r2SCAN gives LaAl(PO4)2 [P-3, no. 147] a mean Bader charge on lanthanum atoms of 2.30 e, a mean Bader charge on aluminum atoms of 2.63 e, a mean Bader charge on phosphorus atoms of 3.90 e and a mean Bader charge on oxygen atoms of -1.59 e.